Computed values

Compound & System & Theory & Remark & (+3/+2) charge transition level above the a-InGaZnO4 VBM [eV] & E_c − E(+3/+2), amorphous InGaZnO4 [eV] & (+3/+2) charge transition level above the a-SiO2 VBM [eV] & E_c − E(+3/+2), amorphous SiO2 [eV] & (+2/+1) charge transition level above the a-InGaZnO4 VBM [eV] & E_c − E(+2/+1), amorphous InGaZnO4 [eV] \\
\hline
N on O's site near the interface of amorphous SiO2 on amorphous InGaZnO4 & 0.3 Å into the amorphous SiO2 from interface 1, at a site bonded to 1 In + 1 Si + 1 Zn & HSE06 hybrid DFT & one site in one model; a metastable level; includes a wider rearrangement of the stack; not converged with the cell's size; this method missed its lab check & 2.01 & 0.61 & 2.41 & 5.06 & 1.33 & 1.30 \\